{"formula": "the reaction SiHOH* → SiOH* + H* on Mo(110)", "xc": "r²SCAN+rVV10//rev-vdW-DF2", "remark": "not checked against measurements", "reaction energy E_rxn, non-interacting separate adsorbates [eV]": -0.42}
{"formula": "the reaction RuCl2(CO)2* → RuCl2(CO)* + CO* on Ru(0001) precovered with 5.9 N per nm²", "case": "1.02 nm² cell", "xc": "RPBE//rev-vdW-DF2", "remark": "this method puts whole depositions too far uphill; the layer rearranges into a higher form than its reference, and a lower one may exist", "reaction energy E_rxn, non-interacting separate adsorbates [eV]": 0.14}